Simulation summary

2H-WSe2 (No. 194), complex formed by a Nb substitutional on W and an interstitial H atom (Nb_W–H_i), 2H polytype, at the measured lattice, charge 0, atom: W with 1 H at 1.89 Å and 6 Se at 2.52 to 2.56 Å, 1.9 Å from the defect / HSE06 ΔSCF on r2SCAN geometries (remark: such values missed their lab check, which had only other elements) / W 4f core-level shift relative to the perfect crystal: 0.33 eV
Hf1 O4 Zr1 (No. 7), complex formed by a W substitutional on Hf and an O vacancy (W_Hf–V_O), polar orthorhombic phase, Hf and Zr in alternate (001) planes, charge -2, on the O site with 2 Zr at 2.04 to 2.16 Å and 1 Hf at 2.13 Å, atom: W with 5 O at 2.04 to 2.36 Å and 1 Zr at 2.70 Å, part of the defect / r2SCAN ΔSCF (remark: such values missed their lab check, which had only other elements) / W 4f BE shift referenced to the tungsten-on-hafnium defect with charge +2: -5.38 eV / initial-state component of the W 4f XPS chemical shift, referenced to tungsten substituting for hafnium in the +2 charge state: -4.88 eV / final-state relaxation contribution to the W 4f BE shift (reference: W on the Hf sublattice at charge +2): -0.50 eV
W(110)/a-HfO2/W(110) stack with 6.2 extra O atoms per nm², W atom (bonded to 1 H at 1.85 Å, 2 O at 2.14 to 2.18 Å and 6 W at 2.70 to 3.29 Å; bonded to the added H; in the electrode's outer plane) at interstitial H (1.2 Å outside the electrode's outer plane) in a stack / PBEsol ΔSCF on r2SCAN geometries (remark: atoms' shifts narrowly missed their lab check; one small model of the interface; the stack has a lower, rebuilt form) / ΔEB(W 4f) relative to the same atom in the defect-free system: 0.09 eV / W 4f binding-energy shift excluding final-state screening, vs. the same atom with no defect: 0.04 eV / contribution of final-state screening to the tungsten 4f XPS shift compared with the same atom without the defect: 0.05 eV
bixbyite In2O3, complex formed by a Mg substitutional on In and a W substitutional on In (Mg_In–W_In), charge +2, on the In site with 6 O at 2.18 Å and the In site with 6 O at 2.13 to 2.23 Å, atom: W with 6 O at 1.85 to 2.11 Å, part of the defect / PBEsol ΔSCF on r2SCAN geometries (remark: such values missed their lab check, which had only other elements) / W 4f BE shift referenced to the tungsten-on-indium defect with charge +3: -0.37 eV
amorphous Al2O3 between W(110) electrodes with 6.2 more O per nm², W atom (bonded to 2 O at 2.06 to 2.14 Å, 1 N at 2.13 Å and 6 W at 2.69 to 3.24 Å; bonded to the added N; in the electrode's outer plane) at N on O's site (1.2 Å outside the electrode's outer plane) in a stack / r2SCAN ΔSCF (remark: atoms' shifts narrowly missed their lab check; one small model of the interface; the stack has a lower, rebuilt form) / ΔEB(W 4f) relative to the same atom in the defect-free system: -0.09 eV